Computed values

According to DFT-r2SCAN, monoclinic Pd6AuSn (C2/m) has a real part ε1 of the complex permittivity for 633 nm light of -8.6 and an absorptive part ε2 of the complex permittivity for 633 nm light of 20.
At the DFT-r2SCAN level, monoclinic Zr2Cu (C2/m) shows a real part ε1 of the complex permittivity for 633 nm light of -6.7 and an absorptive part ε2 of the complex permittivity for 633 nm light of 23.
At the DFT-r2SCAN level, orthorhombic Sr2MgIrGa2 (Ibam) shows a real part ε1 of the complex permittivity for 633 nm light of -0.03 and an absorptive part ε2 of the complex permittivity for 633 nm light of 18.
According to DFT-r2SCAN, orthorhombic CaZn10Ga2 (Fmmm) has a real part ε1 of the complex permittivity for 633 nm light of -27 and an absorptive part ε2 of the complex permittivity for 633 nm light of 36.
According to DFT-r2SCAN, tetragonal Pd5Cu2Au (I4/mmm) has a real part ε1 of the complex permittivity for 633 nm light of -12 and an absorptive part ε2 of the complex permittivity for 633 nm light of 17.
According to DFT-r2SCAN, orthorhombic CaCuGe (Pnma) has a real part ε1 of the complex permittivity for 633 nm light of 11 and an absorptive part ε2 of the complex permittivity for 633 nm light of 15.
At the r2SCAN+rVV10 level, orthorhombic Sn2TeSe2 (Immm) shows a real part ε1 of the complex permittivity for 633 nm light of 10 and an absorptive part ε2 of the complex permittivity for 633 nm light of 17.
According to DFT-r2SCAN, orthorhombic Pd5Ga2 (Pnma) has a real part ε1 of the complex permittivity for 633 nm light of -5.9 and an absorptive part ε2 of the complex permittivity for 633 nm light of 23.
At the DFT-r2SCAN level, orthorhombic LuNiGe (Pnma) shows a real part ε1 of the complex permittivity for 633 nm light of 3.1 and an absorptive part ε2 of the complex permittivity for 633 nm light of 18.
At the DFT-r2SCAN level, tetragonal NbW8 (I4/mmm) shows a real part ε1 of the complex permittivity for 633 nm light of 0.48 and an absorptive part ε2 of the complex permittivity for 633 nm light of 26.
According to DFT-r2SCAN, trigonal SrMg2CrH8 (P-3m1) has a real part ε1 of the complex permittivity for 633 nm light of 3.8 and an absorptive part ε2 of the complex permittivity for 633 nm light of 0.03.
At the DFT-r2SCAN level, orthorhombic ordered YGa0.5Al1.5 (Pmm2) shows a real part ε1 of the complex permittivity for 633 nm light of 6.3 and an absorptive part ε2 of the complex permittivity for 633 nm light of 22.